Formula  Space group  Case  Method  Result
spinel MgSc2Se4  Fd-3m  -  r2SCAN  nearest neighbours (Mg–Se) 2.57 Å; nearest neighbours (Sc–Se) 2.71 Å
beta-Ga2Se3  Cc  mobile holes (h⁺)  r2SCAN with spin–orbit coupling  Seebeck coefficient at 600 K (doping 1e+18 per cm³) 630 μV/K; Seebeck coefficient at 600 K (doping 1e+19 per cm³) 433 μV/K; Seebeck coefficient at 600 K (doping 1e+20 per cm³) 246 μV/K; Seebeck coefficient at 600 K (doping 1e+21 per cm³) 96 μV/K
BiCa2CrO6  P2_1/m  at a temperature of 600 K  r2SCAN+U  lattice thermal conductivity (a) 1.9 W/(m K); lattice thermal conductivity (b) 2.2 W/(m K); lattice thermal conductivity (c) 2.0 W/(m K)
NaBaP  P-62m  electrons  r2SCAN with spin–orbit coupling  Seebeck coefficient at 300 K (doping 1e+18 per cm³) -402 μV/K; Seebeck coefficient at 300 K (doping 1e+19 per cm³) -213 μV/K; Seebeck coefficient at 300 K (doping 1e+20 per cm³) -74 μV/K; Seebeck coefficient at 300 K (doping 1e+21 per cm³) -20 μV/K